Simulation summary

[r²SCAN+rVV10] BeSe(110)/CuGaS2(110), lattice match 2: work of separation W_sep = 0.202 J/m², minimum distance across the interface d_min = 2.15 Å, interface dipole Δ = -0.0477 eV
[r²SCAN+rVV10 with HSE06 band edges] BeSe(110)/trigonal La2O3(01-11) heterostructure: valence band lineup (BeSe measured from La2O3) = 1.20 eV, conduction band lineup (BeSe measured from La2O3) = -0.738 eV
[r²SCAN+rVV10] Pnma GaO2H(100) on I4/mmm K2HgO2(101): work of separation W_sep = 0.673 J/m², minimum distance across the interface d_min = 1.02 Å, interface dipole Δ = 3.06 eV
[r²SCAN+rVV10 with HSE06 band edges] Sb2TeSe2(0001)/SrAl4O7(100) heterostructure: valence band lineup (Sb2TeSe2 measured from SrAl4O7) = 1.64 eV, conduction band lineup (Sb2TeSe2 measured from SrAl4O7) = -3.45 eV